Calculated properties

| Formula | Space group | Case | Theory | Result |
|---|---|---|---|---|
| Na3SbO4 | P2/c | N substituting for O (5-fold site), 12.5% N | HSE06@PBE | calculated max. energy gap near EF 2.430 eV; calculated E_LUMO − E_HOMO 2.430 eV; total magnetization of the cell 1 Bohr magnetons; max. atomic spin moment ms 0.292 Bohr magnetons |
| ZrSnS3Se | P3m1 | neutral S-on-Se antisite, 24-atom cell, from the pure elements | PET-OMat-S+D3(BJ) (machine-learned potential) | defect formation enthalpy ΔHf -0.49 eV |
| N3Ti2V(001) | I4/mmm | slab thickness = 6.3 Å | r²SCAN | calculated bandgap 0.00 eV |
| GaAlO3 | R32 | - | PBEsol | low-frequency dielectric constant 12.7 |
| Al2BInSb4 | R3m | Be-for-B substitution (BeB), 1 out of 4 | PBE+D3 | density of states within about 0.4 eV of the Fermi energy 0.099 states/eV per atom |
| InAl4Sb5 | R3m | (11-20) surface, 4.5 Å film | PBE | E_surf 0.40 J/m² |
| GeS2Se2Sn | P2/m | free-standing 2D crystal, 3-layer slab | PBEsol+D3(BJ) | electron affinity 5.59 eV |
| AlAs2GaIn2P2 | Fmm2 | - | PET-MAD-S 1.6+D3(BJ) (machine-learned potential) | E_form -0.44 eV/atom |